According to r²SCAN, AuFe$_{8}$B$_{8}$ in Pmmn (remark: the magnetic order is undecided) has a largest local moment of 2.06 μB, a saturation magnetization of 1.24 T, a magnitude of the spin polarisation P at the Fermi energy of 46 % and a FM stabilisation energy against the most favourable competing order of 1 meV per magnetic atom. At the r²SCAN level, PaLaSe$_{2}$ in R-3m (remark: the magnetic order is undecided) shows a largest local moment of 1.07 μB, a saturation magnetization of 0.00 T, a magnitude of the spin polarisation P at the Fermi energy of 0.00 % and a FM stabilisation energy against the most favourable competing order of -2 meV per magnetic atom. According to r²SCAN, ReCaO$_{4}$ in I4$_{1}$/amd has a largest local moment of 0.33 μB, a saturation magnetization of 0.00 T and a FM stabilisation energy against the most favourable competing order of -15 meV per magnetic atom. According to r²SCAN, IrSrO$_{3}$ in Cmmm has a largest local moment of 0.52 μB, a saturation magnetization of 0.01 T, a magnitude of the spin polarisation P at the Fermi energy of 11 % and a FM stabilisation energy against the most favourable competing order of -42.5 meV per magnetic atom. At the r2SCANh level, Sn$_{3}$HgCa$_{24}$O$_{32}$ in Pm-3m (remark: the magnetic order is undecided) shows a largest local moment of 0.37 μB and a saturation magnetization of 0.03 T. At the r²SCAN level, MnKS$_{2}$ in I-42d shows a largest local moment of 3.39 μB, a saturation magnetization of 0.00 T and a FM stabilisation energy against the most favourable competing order of -22 meV per magnetic atom. At the r2SCAN+rVV10 level, Ba2Sr2Bi2I in R-3m (remark: the magnetic order is undecided) shows a largest local moment of 0.04 μB, a saturation magnetization of 0.02 T and a magnitude of the spin polarisation P at the Fermi energy of 10 %. According to r²SCAN, GaPd$_{7}$Fe$_{4}$ in Pmmm (remark: the magnetic order is undecided) has a largest local moment of 3.42 μB, a saturation magnetization of 0.00 T, a magnitude of the spin polarisation P at the Fermi energy of 0.00 % and a FM stabilisation energy against the most favourable competing order of -1 meV per magnetic atom. At the r²SCAN level, Ru$_{2}$Sr$_{2}$O$_{7}$ in Cmc2$_{1}$ shows a largest local moment of 1.30 μB, a saturation magnetization of 0.00 T and a FM stabilisation energy against the most favourable competing order of -129 meV per magnetic atom. At the r²SCAN level, Ta$_{5}$Ru$_{4}$O$_{18}$ in P4$_{2}$/mnm (remark: the magnetic order is undecided) shows a largest local moment of 0.50 μB, a saturation magnetization of 0.12 T, a magnitude of the spin polarisation P at the Fermi energy of 100 % and a FM stabilisation energy against the most favourable competing order of 0.0 meV per magnetic atom. According to r2SCAN+rVV10, Co$_{12}$Nd$_{12}$CsSi$_{12}$ in Cmmm (remark: 4f moments left out; the magnetic order is undecided) has a largest local moment of 0.77 μB, a saturation magnetization of 0.00 T, a magnitude of the spin polarisation P at the Fermi energy of 0.00 % and a FM stabilisation energy against the most favourable competing order of -11 meV per magnetic atom. At the r2SCAN+rVV10 level, TcZn₂CdMg₁₂Te₁₆ in I4̄2m (remark: the magnetic order is undecided) shows a largest local moment of 3.53 μB, a saturation magnetization of 0.06 T and a FM stabilisation energy against the most favourable competing order of -1 meV per magnetic atom. At the r²SCAN level, ZrYb$_{4}$N$_{4}$ in C2/m (remark: the magnetic order is undecided) shows a largest local moment of 0.48 μB, a saturation magnetization of 0.19 T, a magnitude of the spin polarisation P at the Fermi energy of 92 % and a FM stabilisation energy against the most favourable competing order of 3 meV per magnetic atom. According to r2SCAN+rVV10, V18Te17 in P-6m2 has a largest local moment of 2.52 μB, a saturation magnetization of 0.00 T and a FM stabilisation energy against the most favourable competing order of -174 meV per magnetic atom. According to r²SCAN, V$_{7}$TaTi$_{6}$S$_{26}$ in P-3 has a largest local moment of 1.82 μB, a saturation magnetization of 0.00 T and a FM stabilisation energy against the most favourable competing order of -4 meV per magnetic atom. At the r²SCAN level, Eu3GaO in P21/m shows a largest local moment of 6.79 μB, a saturation magnetization of 0.00 T, a magnitude of the spin polarisation P at the Fermi energy of 0.00 % and a FM stabilisation energy against the most favourable competing order of -10 meV per magnetic atom. According to r²SCAN, Mo$_{2}$Nb$_{7}$O$_{9}$ in P4/mmm has a largest local moment of 0.63 μB, a saturation magnetization of 0.00 T, a magnitude of the spin polarisation P at the Fermi energy of 0.00 % and a FM stabilisation energy against the most favourable competing order of -66.1 meV per magnetic atom. At the r²SCAN level, CoFeP in F-43m shows a largest local moment of 3.00 μB, a saturation magnetization of 1.23 T, a magnitude of the spin polarisation P at the Fermi energy of 100 % and a FM stabilisation energy against the most favourable competing order of 126 meV per magnetic atom. According to r²SCAN, TiGe$_{2}$NbO$_{6}$ in P1 has a largest local moment of 0.34 μB, a saturation magnetization of 0.00 T and a FM stabilisation energy against the most favourable competing order of -10 meV per magnetic atom. At the r²SCAN level, UCo2Ge2 in I4/mmm shows a largest local moment of 2.30 μB, a saturation magnetization of 0.04 T, a magnitude of the spin polarisation P at the Fermi energy of 11 % and a FM stabilisation energy against the most favourable competing order of -70 meV per magnetic atom. At the r²SCAN level, Sr$_{6}$Ge$_{2}$V$_{3}$O$_{16}$ in I4/mmm (remark: the magnetic order is undecided) shows a largest local moment of 0.85 μB, a saturation magnetization of 0.11 T, a magnitude of the spin polarisation P at the Fermi energy of 98 % and a FM stabilisation energy against the most favourable competing order of 0.0 meV per magnetic atom. At the GGA-PBEsol level, AlMnCu$_{2}$ Heusler alloy in Fm-3m shows a largest local moment of 3.24 μB, a saturation magnetization of 0.80 T, a magnitude of the spin polarisation P at the Fermi energy of 3 % and a FM stabilisation energy against the most favourable competing order of 119 meV per magnetic atom. When AlMnCu2 (Fm-3m) is measured, the ordered moment is 4 μB (Heusler, for Mn) and the saturation magnetisation is 0.912 T (0 K). According to r²SCAN, NaIn2O4 in Fd-3m has a largest local moment of 0.25 μB, a saturation magnetization of 0.12 T, a magnitude of the spin polarisation P at the Fermi energy of 100 % and a FM stabilisation energy against the most favourable competing order of 9 meV per magnetic atom. According to r2SCAN+U+rVV10, Ag2CuO4 in I41/a has a largest local moment of 0.65 μB, a saturation magnetization of 0.00 T and a FM stabilisation energy against the most favourable competing order of -5 meV per magnetic atom.